Calculated properties

[r2SCAN+rVV10] AgLiF6 in R-3: shear modulus μ = 21 GPa, Young modulus = 53 GPa
[r2SCAN] CuNaSe in Pnma: shear modulus μ = 8 GPa, Young modulus = 21 GPa